First-principles data

CuZn2AlSe4 (I-42m, No. 121) was studied in r2SCAN, where its one-dimensional r.m.s. amplitude of vibration of copper atoms at 0 K equals 0.053 Å, its one-dimensional r.m.s. amplitude of vibration of zinc atoms at 0 K equals 0.048 Å, its one-dimensional r.m.s. amplitude of vibration of aluminum atoms at 0 K equals 0.052 Å and its one-dimensional r.m.s. amplitude of vibration of selenium atoms at 0 K equals 0.042 Å.
FePd5 (Cmmm, No. 65) was studied in r2SCAN, where its one-dimensional r.m.s. amplitude of vibration of iron atoms at 0 K equals 0.045 Å and its one-dimensional r.m.s. amplitude of vibration of palladium atoms at 0 K equals 0.036 Å.
Within r2SCAN, PbDyCuSe3 (Pnma, No. 62) is found to have a one-dimensional r.m.s. amplitude of vibration of lead atoms at 0 K of 0.047 Å, a one-dimensional r.m.s. amplitude of vibration of dysprosium atoms at 0 K of 0.036 Å, a one-dimensional r.m.s. amplitude of vibration of copper atoms at 0 K of 0.054 Å and a one-dimensional r.m.s. amplitude of vibration of selenium atoms at 0 K of 0.043 Å.
Na2MgSn (P6_3/mmc, No. 194) was studied in r2SCAN, where its one-dimensional r.m.s. amplitude of vibration of sodium atoms at 0 K equals 0.077 Å, its one-dimensional r.m.s. amplitude of vibration of magnesium atoms at 0 K equals 0.067 Å and its one-dimensional r.m.s. amplitude of vibration of tin atoms at 0 K equals 0.043 Å.
Within r2SCAN, Sc2AsTe (P63/mmc) is found to have a one-dimensional r.m.s. amplitude of vibration of scandium atoms at 0 K of 0.046 Å, a one-dimensional r.m.s. amplitude of vibration of arsenic atoms at 0 K of 0.039 Å and a one-dimensional r.m.s. amplitude of vibration of tellurium atoms at 0 K of 0.035 Å.
Within r2SCAN, CuMg(SO4)2 (P2_1/c, No. 14) is found to have a one-dimensional r.m.s. amplitude of vibration of copper atoms at 0 K of 0.045 Å, a one-dimensional r.m.s. amplitude of vibration of magnesium atoms at 0 K of 0.052 Å, a one-dimensional r.m.s. amplitude of vibration of sulfur atoms at 0 K of 0.040 Å and a one-dimensional r.m.s. amplitude of vibration of oxygen atoms at 0 K of 0.059 Å.
Within r2SCAN, Sr6TaO8 (Fm-3m, No. 225) is found to have a one-dimensional r.m.s. amplitude of vibration of strontium atoms at 0 K of 0.043 Å, a one-dimensional r.m.s. amplitude of vibration of tantalum atoms at 0 K of 0.028 Å and a one-dimensional r.m.s. amplitude of vibration of oxygen atoms at 0 K of 0.061 Å.
Within r2SCAN, Sr4GeN4 (C2/c, No. 15) is found to have a one-dimensional r.m.s. amplitude of vibration of strontium atoms at 0 K of 0.041 Å, a one-dimensional r.m.s. amplitude of vibration of germanium atoms at 0 K of 0.036 Å and a one-dimensional r.m.s. amplitude of vibration of nitrogen atoms at 0 K of 0.062 Å.
SnGeTe3 (P-31m, No. 162) was studied in r2SCAN+rVV10, where its one-dimensional r.m.s. amplitude of vibration of tin atoms at 0 K equals 0.045 Å, its one-dimensional r.m.s. amplitude of vibration of germanium atoms at 0 K equals 0.044 Å and its one-dimensional r.m.s. amplitude of vibration of tellurium atoms at 0 K equals 0.044 Å.
Within r2SCAN, PtP2 (platinum diphosphide) (Pnnm, No. 58) is found to have a one-dimensional r.m.s. amplitude of vibration of platinum atoms at 0 K of 0.025 Å and a one-dimensional r.m.s. amplitude of vibration of phosphorus atoms at 0 K of 0.040 Å.
AgTeO4 (P2_1/c, No. 14) was studied in r2SCAN, where its one-dimensional r.m.s. amplitude of vibration of silver atoms at 0 K equals 0.036 Å, its one-dimensional r.m.s. amplitude of vibration of tellurium atoms at 0 K equals 0.028 Å and its one-dimensional r.m.s. amplitude of vibration of oxygen atoms at 0 K equals 0.056 Å.
Within r2SCAN+U, Sc3MoO6 (R-3) is found to have a one-dimensional r.m.s. amplitude of vibration of scandium atoms at 0 K of 0.040 Å, a one-dimensional r.m.s. amplitude of vibration of molybdenum atoms at 0 K of 0.031 Å and a one-dimensional r.m.s. amplitude of vibration of oxygen atoms at 0 K of 0.054 Å.
Ca6HfS8 (Fm-3m) was studied in r2SCAN, where its one-dimensional r.m.s. amplitude of vibration of calcium atoms at 0 K equals 0.051 Å, its one-dimensional r.m.s. amplitude of vibration of hafnium atoms at 0 K equals 0.033 Å and its one-dimensional r.m.s. amplitude of vibration of sulfur atoms at 0 K equals 0.051 Å.
Within r2SCAN, RuSeS (P2_13, No. 198) is found to have a one-dimensional r.m.s. amplitude of vibration of ruthenium atoms at 0 K of 0.030 Å, a one-dimensional r.m.s. amplitude of vibration of selenium atoms at 0 K of 0.033 Å and a one-dimensional r.m.s. amplitude of vibration of sulfur atoms at 0 K of 0.042 Å.
ThTi2O6 (thorium titanate) (C2/c, No. 15) was studied in r2SCAN, where its one-dimensional r.m.s. amplitude of vibration of thorium atoms at 0 K equals 0.028 Å, its one-dimensional r.m.s. amplitude of vibration of titanium atoms at 0 K equals 0.040 Å and its one-dimensional r.m.s. amplitude of vibration of oxygen atoms at 0 K equals 0.056 Å.
Within r2SCAN+rVV10, CdBeTe2 (Pmc2_1, No. 26) is found to have a one-dimensional r.m.s. amplitude of vibration of cadmium atoms at 0 K of 0.046 Å, a one-dimensional r.m.s. amplitude of vibration of beryllium atoms at 0 K of 0.074 Å and a one-dimensional r.m.s. amplitude of vibration of tellurium atoms at 0 K of 0.040 Å.
Within r2SCAN+U, Ba3Fe2TeO9 (P6_3mc, No. 186) is found to have a one-dimensional r.m.s. amplitude of vibration of barium atoms at 0 K of 0.036 Å, a one-dimensional r.m.s. amplitude of vibration of iron atoms at 0 K of 0.039 Å, a one-dimensional r.m.s. amplitude of vibration of tellurium atoms at 0 K of 0.029 Å and a one-dimensional r.m.s. amplitude of vibration of oxygen atoms at 0 K of 0.060 Å.
TlV5S8 (Cm, No. 8) was studied in r2SCAN, where its one-dimensional r.m.s. amplitude of vibration of thallium atoms at 0 K equals 0.051 Å, its one-dimensional r.m.s. amplitude of vibration of vanadium atoms at 0 K equals 0.044 Å and its one-dimensional r.m.s. amplitude of vibration of sulfur atoms at 0 K equals 0.048 Å.
Within r2SCAN+rVV10, CsICl2 (cesium dichloroiodate) (R-3m, No. 166) is found to have a one-dimensional r.m.s. amplitude of vibration of cesium atoms at 0 K of 0.053 Å, a one-dimensional r.m.s. amplitude of vibration of iodine atoms at 0 K of 0.047 Å and a one-dimensional r.m.s. amplitude of vibration of chlorine atoms at 0 K of 0.068 Å.
Within r2SCAN+rVV10, tetragonal CsAuCl3 perovskite (I4/mmm, No. 139) is found to have a one-dimensional r.m.s. amplitude of vibration of cesium atoms at 0 K of 0.054 Å, a one-dimensional r.m.s. amplitude of vibration of gold atoms at 0 K of 0.038 Å and a one-dimensional r.m.s. amplitude of vibration of chlorine atoms at 0 K of 0.066 Å.
Within r2SCAN+rVV10, Ba2HgS3 (Pnma, No. 62) is found to have a one-dimensional r.m.s. amplitude of vibration of barium atoms at 0 K of 0.040 Å, a one-dimensional r.m.s. amplitude of vibration of mercury atoms at 0 K of 0.039 Å and a one-dimensional r.m.s. amplitude of vibration of sulfur atoms at 0 K of 0.056 Å.
spinel MnRh2O4 was studied in r2SCAN+U, where its one-dimensional r.m.s. amplitude of vibration of manganese atoms at 0 K equals 0.042 Å, its one-dimensional r.m.s. amplitude of vibration of rhodium atoms at 0 K equals 0.029 Å and its one-dimensional r.m.s. amplitude of vibration of oxygen atoms at 0 K equals 0.050 Å.
Within r2SCAN, CuInF6 (R-3, No. 148) is found to have a one-dimensional r.m.s. amplitude of vibration of copper atoms at 0 K of 0.038 Å, a one-dimensional r.m.s. amplitude of vibration of indium atoms at 0 K of 0.036 Å and a one-dimensional r.m.s. amplitude of vibration of fluorine atoms at 0 K of 0.063 Å.
Within r2SCAN, LuCoGa5 (P4/mmm, No. 123) is found to have a one-dimensional r.m.s. amplitude of vibration of lutetium atoms at 0 K of 0.030 Å, a one-dimensional r.m.s. amplitude of vibration of cobalt atoms at 0 K of 0.040 Å and a one-dimensional r.m.s. amplitude of vibration of gallium atoms at 0 K of 0.043 Å.